Ir in No. 225, randomly distributed B interstitials, 5.8 for every 100 atomic sites of the perfect crystal by DFT-PBEsol -> shortest distance from B to the nearest B 2.67 Å, shortest distance from B to the nearest Ir 2.00 Å, shortest distance from Ir to the nearest Ir 2.57 Å
NiSi2 in Fm-3m, randomly placed B atoms on Si sites, 5.8 per 100 lattice sites, or 9% of the Si sites by DFT-PBEsol -> shortest distance from B to the nearest B 2.72 Å, shortest distance from B to the nearest Ni 2.15 Å, shortest distance from B to the nearest Si 2.38 Å, shortest distance from Ni to the nearest Ni 3.25 Å, shortest distance from Ni to the nearest Si 2.20 Å, shortest distance from Si to the nearest Si 2.54 Å
Ta in Im-3m, randomly placed interstitial B atoms, 12.0 per 100 lattice sites by DFT-PBEsol -> shortest distance from B to the nearest B 2.94 Å, shortest distance from B to the nearest Ta 2.06 Å, shortest distance from Ta to the nearest Ta 2.57 Å
Ru in No. 194, randomly distributed B interstitials, 12.0 for every 100 atomic sites of the perfect crystal by DFT-PBEsol -> shortest distance from B to the nearest B 1.92 Å, shortest distance from B to the nearest Ru 1.98 Å, shortest distance from Ru to the nearest Ru 2.44 Å
amorphous Ru$_{80}$B$_{20}$ (a-Ru$_{80}$B$_{20}$), structure obtained by quenching the liquid by DFT-PBEsol (remark: a learned potential made the glass) -> shortest distance from B to the nearest B 1.76 Å, shortest distance from B to the nearest Ru 2.02 Å, shortest distance from Ru to the nearest Ru 2.40 Å